crystal  space group  case  theory  remark  result
Th₃Si₂  P4/mbm  (310) surface  r2SCAN  -  E_surf 1.42 J m⁻²
Mo₂GaC MAX phase  -  compare: mixture  BEEF-vdW  -  E_f (BEEF-vdW) -0.102 eV/atom; standard deviation σ_BEEF of the formation energy E_f 0.127 eV/atom; uncertainty in the energy above the competing-phase mixture 29 meV per atom; fraction of the ensemble in which it is lower in energy than the mixture of competing phases 38 %
ZnIn₂SeS₃  P2/m  -  a photodiode's simulation (drift-diffusion, with HSE06's gap and carriers and r²SCAN+rVV10's spectrum)  for evenly absorbed light, since the calculation absorbs none  saturation photocurrent density 386.6 A/cm²
benitoite (BaTiSi₃O₉)  -  -  r²SCAN+rVV10  -  shear elastic modulus 61 GPa; elastic modulus 158 GPa
SrCaSi  Pnma  -  AMSET without the carriers' screening of phonons (r²SCAN's bands fitted to HSE06's, with spin-orbit coupling)  -  AMSET-calculated hole mobility μ_h at 900 K 5 cm²/Vs; p-type PF_max (AMSET, 900 K) 5.4 μW/(cm K²); p-type Seebeck coefficient S (10¹⁹ cm⁻³, 900 K, AMSET) 434 μV K⁻¹; maximum p-type thermoelectric figure of merit at 900 K (assumed κ_L) 0.41; hole drift mobility along the second-best axis at T = 900 K from AMSET 4 cm²/Vs; intrinsic hole–polar-phonon scattering rate at 900 K 311.9 per ps
Ca₂P₆O₁₇  P2₁  -  HSE06  -  calculated E_g^dir 7.65 eV
Ni7PtGe8  P-1  (-111) surface, no spin  r2SCAN  -  E_surf 1.37 J m⁻²
CdInSbTe  Pmn2₁  temperature: 300  HSE06  -  lattice part of the thermal conductivity parallel to c at 300 K (Boltzmann transport theory, HSE06 hybrid DFT) 5.75 W/(m K); Δκ_L/κ_L from natural to isotopically pure composition (HSE06, 300 K) 0.75 %